Computed values

r2SCAN+rVV10 gives C22H24O6S2 in P-1 a field gradient Vzz (S) of -25.9 ×10²¹ V/m², a field gradient's asymmetry (S) of 0.65, a quadrupole coupling size (S) of 43.4 MHz and a highest NQR line (S) of 23.2 MHz.
DFT (r2SCAN) gives Ba2PdPt4As3 in P-4m2 a field gradient Vzz (Ba) of -1.25 ×10²¹ V/m², a field gradient's asymmetry (Ba) of 0.52, a quadrupole coupling size (Ba) of 7.11 MHz and a highest NQR line (Ba) of 3.71 MHz.
DFT (r2SCAN) predicts that Co8Mg3Mn in R3m has a field gradient Vzz (Mn) of -0.45 ×10²¹ V/m², a field gradient's asymmetry (Mn) of 0.00, a quadrupole coupling size (Mn) of 3.56 MHz and a highest NQR line (Mn) of 1.07 MHz.
DFT (r2SCAN) gives Ge2PdRuSr in I-4m2 a field gradient Vzz (Ge) of -7.09 ×10²¹ V/m², a field gradient's asymmetry (Ge) of 0.66, a quadrupole coupling size (Ge) of 33.6 MHz and a highest NQR line (Ge) of 5.40 MHz.